{"formula": "HfZr2TiS8", "sg": "P-4m2", "xc": "DFT (PBE)", "lattice parameter a [Å]": 4.360, "c-axis length [Å]": 12.69, "density [g/cc]": 4.579, "mean nearest-neighbor separation [Å]": 2.517}